DFT results

Crystal & Space group & Functional & Result \\
\hline
C15 Laves phase CeIr2 & - & PBE & V/N 18.5 Å^3/atom \\
Cs2PdH4 & P42/mnm & r²SCAN+rVV10 & net spin moment 0.00 Bohr magnetons per atom \\